r2SCAN+rVV10 predicts that layered hexagonal (held flat) Ga0.75Sc0.25N with Y on 4.17% of the cation sites (stress-free, one quasi-random Ga34Sc12Y2N48 cell) (remark: not checked against measurements) has a unit-cell edge length a of 3.444 Å and a c-axis lattice constant of 4.588 Å.
DFT-HSE06 predicts that charge-compensated Gd/Sc co-doped polar orthorhombic HfO₂ (Pca2_1) with Gd on 6.25% and Sc on 6.25% of cation sites and vacancies on 3.12% of O sites (stress-free, Hf₂₈Gd₂Sc₂O₆₂ SQS supercell, one configuration) (remark: not checked against measurements) has a unit-cell edge length a of 5.252 Å, a unit-cell parameter b of 5.053 Å and a c-axis lattice constant of 5.106 Å.
r2SCAN+rVV10 predicts that polar orthorhombic (Pca21) ZrO2 with Ba on 6.25% of the cation sites and compensating vacancies on 3.12% of the O sites ((001) film at 0% biaxial strain, one quasi-random Zr30Ba2O62 cell) (remark: not checked against measurements) has a unit-cell edge length a of 5.315 Å, a unit-cell parameter b of 5.056 Å and a c-axis lattice constant of 5.143 Å.
DFT (LDA) predicts that Ta/N co-substituted anatase TiO₂ with 2 Ta on the Ti sublattice and 2 N on the O sublattice per 8 f.u. (lowest in energy of the arrangements tried, cell shape and volume relaxed, space group P2221, parent anatase cell axes with a ≤ b) (remark: not checked against measurements) has a unit-cell edge length a of 3.785 Å, a b lattice parameter of 3.785 Å, a c lattice parameter of 9.632 Å, a V/f.u. of 34.50 Å^3 and a largest absolute difference between a cell angle and 90° of 0.1 deg.
r2SCAN+rVV10 gives polar orthorhombic (Pca21) ZrO2 with Ge on 12.5% of the cation sites, with the dopants clustered on neighbouring sites (stress-free, Zr28Ge4O64 cell) (remark: not checked against measurements) a unit-cell edge length a of 5.310 Å, a unit-cell parameter b of 5.004 Å and a c-axis lattice constant of 5.047 Å.
DFT-r2SCAN gives ZnO in the flat-layer P6_3/mmc-type hexagonal structure (planarity imposed), 50% of cation sites occupied by Mg (on a wurtzite-phase (0001) template at -3% epitaxial strain, single quasirandom Zn₂₄Mg₂₄O₄₈ supercell) (remark: not checked against measurements) a unit-cell edge length a of 3.156 Å and a c-axis lattice constant of 5.286 Å.
DFT-r2SCAN predicts that TiOsGe in Ima2 (axes c < a < b) has a lattice parameter along the a axis of 7.228 Å, a b-axis lattice constant of 11.334 Å and a c lattice constant of 6.576 Å.
DFT-PBEsol gives wurtzite AlN doped with 16.7% Lu on the cation sites ((0001) film, biaxial strain ε = -3%, one quasi-random cation arrangement in an Al₄₀Lu₈N₄₈ cell) (remark: not checked against measurements) a unit-cell edge length a of 3.118 Å and a c-axis lattice constant of 5.176 Å.